r2SCAN+rVV10 run on Au3CuTe2 [R-3m] finished: average Cu Bader charge = 0.35 e, average Au Bader charge = -0.25 e, average Te Bader charge = 0.21 e
r2SCAN run on NiPd [Cmcm] finished: average Ni Bader charge = 0.21 e, average Pd Bader charge = -0.21 e
r2SCAN+U run on Sr2NiMoO6 [I4/m] finished: average Sr Bader charge = 1.64 e, average Ni Bader charge = 1.38 e, average Mo Bader charge = 2.88 e, average O Bader charge = -1.26 e
r2SCAN run on NiPtScZr [F-43m] finished: average Sc Bader charge = 1.60 e, average Zr Bader charge = 1.60 e, average Ni Bader charge = -1.06 e, average Pt Bader charge = -2.15 e
r2SCAN run on Ca2MgP2 [Cmc21] finished: average Ca Bader charge = 1.43 e, average Mg Bader charge = 1.58 e, average P Bader charge = -2.23 e
r2SCAN+U run on CsMo2O11P2 [P21/c] finished: average Cs Bader charge = 0.94 e, average Mo Bader charge = 2.80 e, average P Bader charge = 3.91 e, average O Bader charge = -1.30 e
r2SCAN+rVV10 run on C18H19BrO2 [P21] finished: average C Bader charge = 0.10 e, average H Bader charge = 0.04 e, average O Bader charge = -1.19 e, average Br Bader charge = -0.16 e
r2SCAN run on AuFeSc2 [P4/mmm] finished: average Sc Bader charge = 1.48 e, average Fe Bader charge = -1.38 e, average Au Bader charge = -1.58 e
r2SCAN run on F6SiTl2 [Fm-3m] finished: average Tl Bader charge = 0.92 e, average Si Bader charge = 3.41 e, average F Bader charge = -0.87 e
r2SCAN run on AsCaPt [I41md] finished: average Ca Bader charge = 1.47 e, average Pt Bader charge = -0.99 e, average As Bader charge = -0.48 e
r2SCAN+U run on Co2O11Se2V2 [P21/m] finished: average Co Bader charge = 1.50 e, average V Bader charge = 2.28 e, average Se Bader charge = 2.12 e, average O Bader charge = -1.07 e
r2SCAN run on Al5Mo [P321] finished: average Mo Bader charge = -1.97 e, average Al Bader charge = 0.39 e